Computed values

With DD-r²SCAN, we obtain for a hafnium vacancy defect in monoclinic hafnium oxide (total magnetization (μB): 0 for q = -2, 1 for q = -3, metastable minimum for q = -3) (remark: one charge is never the lowest (negative U); a lower electronic state was found; the carrier changes its orbital on the way; one vibration describes it poorly; the host also self-traps holes; such barriers missed their lab check, and real ones can be far lower) a classical thermal barrier for hole capture from the 1D configuration-coordinate model, starting charge state -3 of 0.28 eV and a Marcus barrier for hole capture in charge state -3 of 0.10 eV.